Simulation summary

Formula & Symmetry & System & Functional & Volume [Å³/atom] \\
\hline
Li4NiRh3O8 & R-3m & - & r2SCAN & 9.2 \\
γ′-Co$_{3}$Nb & - & without spin polarization & r2SCAN & 11.7 \\